Er$_2$Cu$_2$O$_5$(001) surface (Pna2$_1$, orthorhombic), outermost layer half a plane of O, subsurface Cu, from the bulk band edges; DFT-HSE06 (remark: 4f levels left out); ionization energy: 6.81 eV
Ba8Al10O5(BO3)12 (P-1), (010) surface, ending in half a plane of Ba2O2 over half a plane of Ba2O2 and B, from the bulk band edges; DFT-r2SCAN; ionization energy: 4.78 eV